With PBEsol, we obtain for a slab cut parallel to the (101̄0) plane of tantalum nitride (about 8 Å thick, with W for the outermost Ta) a density of electronic states g(E) within roughly 0.2 eV on either side of the Fermi level of 0.753 states/eV per atom.
Calculations on the (110) surface of L10 FePt (P4/mmm) (7.6 Å film) with PBEsol yield a density of electronic states g(E) within roughly 0.2 eV on either side of the Fermi level of 1.111 states/eV per atom and a max. atomic spin moment m_s of 3.064 μ_B.